Simulation summary

[DFT (PBE)] HfZr2N3 (I4/mmm), Ta substituting for Hf, 1 in 5: unit-cell edge length a = 3.231 Å, length of lattice vector c = 13.70 Å, mean dopant-site bond length (CN = 6) = 2.276 Å, lattice volume change on a per-atom basis = -0.588 %
[DFT (PBE)] rock salt InN: unit-cell edge length a = 4.708 Å, volumetric mass density = 8.198 g/cm3, average nearest-neighbor distance = 2.354 Å, average distance between In and its 6 nearest neighbours = 2.354 Å [lab value: InN (P63mc): density = 6.81 g/cm³ (298 K)]